[hybrid DFT (HSE06)] Bi7Ga16WS32 (space group I4): calculated VBM–CBM gap = 2.11 eV
[r2SCANh] Mg8Hg4CdZn3S16 (space group I-4m2): calculated VBM–CBM gap = 2.75 eV
[DFT (r2SCAN)] CsBS2 (space group Immm): calculated VBM–CBM gap = 3.03 eV
[DFT (r2SCAN)] CuIn8(PF6)7F6 (space group P1): calculated VBM–CBM gap = 2.21 eV
[vdW-DF-cx] distrontium germanide (space group Pnma): calculated VBM–CBM gap = 0.34 eV
[hybrid DFT (HSE06)] Cs2SiS3 (space group C2/m): calculated VBM–CBM gap = 4.06 eV
[GW (G₀W₀@HSE06)] TlYTe4 (space group P4/nbm), start: HSE06: calculated VBM–CBM gap = 0.82 eV
[hybrid DFT (HSE06)] Ag2Al2SeS3 (space group C2): calculated VBM–CBM gap = 2.90 eV
[hybrid DFT (HSE06)] La3BiO (space group Pm-3m): calculated VBM–CBM gap = 0.00 eV
[r2SCAN+rVV10] Tl2Pd3S4 (space group Fmmm): calculated VBM–CBM gap = 0.54 eV
[rev-vdW-DF2] NbSe5 (space group Cmcm): calculated VBM–CBM gap = 0.00 eV
[hybrid DFT (HSE06)] La3MoSi6O18 (space group P3): calculated VBM–CBM gap = 3.70 eV
[r2SCAN+rVV10] Y2Pd6Al (space group C2/m): calculated VBM–CBM gap = 0.00 eV
[hybrid DFT (HSE06)] Sc4GeN3 (space group P63/mmc): calculated VBM–CBM gap = 0.00 eV
[hybrid DFT (HSE06)] K4CaI6 (space group R-3c): calculated VBM–CBM gap = 4.82 eV
[hybrid DFT (HSE06)] YPaO4 (space group I41/amd): calculated VBM–CBM gap = 4.49 eV
[r2SCAN+rVV10] Sc2CuAl (space group P4/mmm): calculated VBM–CBM gap = 0.00 eV
[HSEsol] Ag2HgSnSe4 (space group Pmn21): calculated VBM–CBM gap = 0.38 eV
[DFT (r2SCAN)] BaAu2Sb2 (space group P21/m): calculated VBM–CBM gap = 0.00 eV
[hybrid DFT (HSE06)] Ag4Hg3Sn2Se9 (space group P1): calculated VBM–CBM gap = 0.79 eV
[hybrid DFT (HSE06)] Au8CrO4(AsO4)7 (space group C2): calculated VBM–CBM gap = 2.92 eV
[hybrid DFT (HSE06)] BaGa2I6 (space group P42/m): calculated VBM–CBM gap = 3.34 eV
[HSE06 with spin-orbit coupling] AgZnGaSe3 (space group I-42d): calculated VBM–CBM gap = 1.50 eV
[DFT (r2SCAN)] Ag2VO2(AsO4) (space group P-1): calculated VBM–CBM gap = 1.70 eV
[HSEsol] CuMg2GaS4 (space group I-42m): calculated VBM–CBM gap = 2.97 eV
[HSEsol] MgSnAsP (space group I212121): calculated VBM–CBM gap = 1.71 eV
[an optimally tuned hybrid with spin-orbit coupling] Zn3BeTe4 (space group P-43m): calculated VBM–CBM gap = 2.87 eV
[hybrid DFT (HSE06)] GaGeSbO6 (space group P42nm): calculated VBM–CBM gap = 3.35 eV
[r2SCANh] MnAlSiO5 (space group Pnnm): calculated VBM–CBM gap = 3.21 eV
[HSEsol] CaMg7Cd16Se16S8 (space group Pm): calculated VBM–CBM gap = 2.38 eV
[HSEsol] Hg7Zn24SnSe32 (space group Cm): calculated VBM–CBM gap = 0.92 eV
[hybrid DFT (HSE06)] Mg3Ta2O8 (space group C2/c): calculated VBM–CBM gap = 6.26 eV